H interstitial at the Σ11 (113)/[1$\bar{1}$0] symmetric tilt GB in CoSi$_{2}$ (fluorite structure), solute coverage of one atom per 0.94 nm² by DFT-r2SCAN (remark: not checked against measurements) => interstitial segregation energy from bulk CoSi$_{2}$ at the lowest-energy segregation site (negative if exothermic) -0.51 eV
the reaction CH3NC* → CH2NC* + H* on Ni-terminated δ-Ni2Si(100) (axes b < a < c) by harmonic transition-state theory on rev-vdW-DF2 (remark: this method missed its lab check on barriers) => log10 k$_{fwd}$ (s⁻¹) at 200 °C 3.4, log10 k$_{fwd}$ (s⁻¹) at 300 °C 5.0, log10 k$_{fwd}$ (s⁻¹) at 400 °C 6.1, log10 of the reverse rate coefficient in s⁻¹ per surface site at 300 °C, for unit coverages of the reacting species 9.2